[r²SCAN] low-density a-InGaZnO4 (ρ = 5.24 g/cm³), In atom (neighbours O at 2.10, 2.14, 2.16, 2.18 and 2.18 Å; nearest metal Ga at 3.36 Å; 3.1 Å from the defect) at interstitial H (charge 0; as H on metal; nearest metals In at 2.3 Å, Ga at 3.1 Å, In at 3.1 Å, Zn at 3.2 Å and In at 3.2 Å) (remark: a learned potential made the glass; this method's Ga and In couplings were 30 to 70% too small in two measured radicals; the isotropic part lacks core polarization; this form is never the stable one in HSE06): ¹¹⁵In isotropic hyperfine coupling constant = -44.6 MHz, smallest-magnitude eigenvalue of the In-115 hyperfine matrix = -43.5 MHz, ¹¹⁵In A-tensor principal value (middle by absolute value) = -44.9 MHz, largest-magnitude principal value of the ¹¹⁵In hyperfine tensor = -45.4 MHz
[LAK on r2SCAN geometries] amorphous InZnO_x (In/Zn = 1/1), In atom (neighbours O at 2.07, 2.14, 2.18 and 2.25 Å; H at 1.83 Å; nearest metal Zn at 2.98 Å; 1.83 Å from the defect) at an O vacancy holding two H (charge +1; as two H on metals; the missing O was bonded to 2 In and 1 Zn; nearest metals Zn at 1.8 Å, In at 2.1 Å, In at 2.2 Å, In at 3.2 Å and In at 3.4 Å) (remark: a learned potential made the glass; the structure isn't a minimum in HSE06; the isotropic part lacks core polarization; this form is never the stable one in HSE06): ¹¹⁵In isotropic hyperfine coupling constant = 32.0 MHz, smallest-magnitude eigenvalue of the In-115 hyperfine matrix = 26.5 MHz, ¹¹⁵In A-tensor principal value (middle by absolute value) = 27.6 MHz, largest-magnitude principal value of the ¹¹⁵In hyperfine tensor = 41.8 MHz
[LAK on r2SCAN geometries] amorphous 2:1:2 indium-gallium-zinc oxide, In atom (neighbours O at 2.16, 2.18, 2.18, 2.18 and 2.22 Å; nearest metal Zn at 3.05 Å; 1.96 Å from the defect) with the most spin in its sphere at an O vacancy (charge +1; the missing O was bonded to 2 In and 1 Zn; nearest metals In at 2.0 Å, In at 2.1 Å, Zn at 2.3 Å, Zn at 2.9 Å and Ga at 3.6 Å) (remark: not checked against measurements; a learned potential made the glass; it may ionize in a larger cell; the isotropic part lacks core polarization; this form is never the stable one in HSE06): ¹¹⁵In isotropic hyperfine coupling constant = 1748 MHz, smallest-magnitude eigenvalue of the In-115 hyperfine matrix = 1693 MHz, ¹¹⁵In A-tensor principal value (middle by absolute value) = 1695 MHz, largest-magnitude principal value of the ¹¹⁵In hyperfine tensor = 1854 MHz
[LAK on r2SCAN geometries] amorphous 2:1:1 indium-gallium-zinc oxide, In atom (neighbours O at 2.02, 2.11, 2.17, 2.17 and 2.39 Å; nearest metal In at 3.14 Å; 4.36 Å from the defect) at an O vacancy holding one H (charge 0; as H on metal; the missing O was bonded to 3 In and 1 Zn; nearest metals Ga at 1.7 Å, In at 1.8 Å, In at 2.3 Å, Zn at 2.9 Å and In at 3.6 Å) (remark: not checked against measurements; a learned potential made the glass; the isotropic part lacks core polarization; this form is never the stable one in HSE06): ¹¹⁵In isotropic hyperfine coupling constant = 100 MHz, smallest-magnitude eigenvalue of the In-115 hyperfine matrix = 98.0 MHz, ¹¹⁵In A-tensor principal value (middle by absolute value) = 98.0 MHz, largest-magnitude principal value of the ¹¹⁵In hyperfine tensor = 104 MHz
[r²SCAN] amorphous In-Zn oxide (In:Zn = 1:2), In atom (neighbours O at 2.03, 2.13, 2.16 and 2.54 Å; nearest metal Zn at 3.02 Å; 1.86 Å from the defect) with the most spin in its sphere at an O vacancy (charge +1; the missing O was bonded to 4 In; nearest metals In at 1.9 Å, In at 2.0 Å, In at 2.5 Å, Zn at 2.9 Å and In at 3.0 Å) (remark: not checked against measurements; a learned potential made the glass; it may ionize in a larger cell; this method's Ga and In couplings were 30 to 70% too small in two measured radicals; the isotropic part lacks core polarization; this form is never the stable one in HSE06): ¹¹⁵In isotropic hyperfine coupling constant = 2586 MHz, smallest-magnitude eigenvalue of the In-115 hyperfine matrix = 2523 MHz, ¹¹⁵In A-tensor principal value (middle by absolute value) = 2526 MHz, largest-magnitude principal value of the ¹¹⁵In hyperfine tensor = 2709 MHz
[HSE06 on r2SCAN geometries] amorphous InGaO_x (In/Ga = 1/1), In atom (neighbours O at 2.08, 2.13, 2.13, 2.17 and 2.26 Å; nearest metal Ga at 3.02 Å; 2.52 Å from the defect) at an O vacancy (charge +1; the missing O was bonded to 3 In and 1 Ga; nearest metals In at 2.1 Å, In at 2.2 Å, In at 2.5 Å, Ga at 3.2 Å and Ga at 3.2 Å) (remark: not checked against measurements; a learned potential made the glass; this method's Ga and In couplings were 30 to 70% too small in two measured radicals; the isotropic part lacks core polarization; this form is never the stable one in HSE06): ¹¹⁵In isotropic hyperfine coupling constant = 327 MHz, smallest-magnitude eigenvalue of the In-115 hyperfine matrix = 315 MHz, ¹¹⁵In A-tensor principal value (middle by absolute value) = 316 MHz, largest-magnitude principal value of the ¹¹⁵In hyperfine tensor = 350 MHz
[HSE06 on r2SCAN geometries] amorphous 2:3:1 indium-gallium-zinc oxide, In atom (neighbours O at 2.08, 2.08, 2.20, 2.23, 2.29 and 2.50 Å; nearest metal Ga at 3.03 Å; 3.99 Å from the defect) at interstitial H (charge 0; as H on metal; nearest metals Zn at 1.8 Å, Ga at 2.2 Å, In at 2.5 Å, Ga at 3.2 Å and Ga at 3.4 Å) (remark: a learned potential made the glass; the structure isn't a minimum in HSE06; this method's Ga and In couplings were 30 to 70% too small in two measured radicals; the isotropic part lacks core polarization; this form is never the stable one in HSE06): ¹¹⁵In isotropic hyperfine coupling constant = -43.5 MHz, smallest-magnitude eigenvalue of the In-115 hyperfine matrix = -32.9 MHz, ¹¹⁵In A-tensor principal value (middle by absolute value) = -48.3 MHz, largest-magnitude principal value of the ¹¹⁵In hyperfine tensor = -49.3 MHz